{"formula": "MoTaCr₂C₄", "sg": "Pmm2", "case": "-0.75% uniaxial strain parallel to [010]", "xc": "r2SCAN", "density of electronic states g(E) within roughly 0.2 eV on either side of the Fermi level [states/eV per atom]": 0.480, "strain energy Es [meV atom⁻¹]": 1.335, "σ (uniaxial, tension positive) [GPa]": -5.475}